| crystal | symmetry | system | method | result |
|---|---|---|---|---|
| NiPd2Sc3 | No. 123 | neutral Ni vacancy, 24-atom cell, chemical potentials of the pure elements | PBEsol | defect formation energy 1.5 eV |
| TiTaW2 | P-3m1 | - | MS-PBEl | density of states within about 0.4 eV of the Fermi level 1.014 states/eV per atom |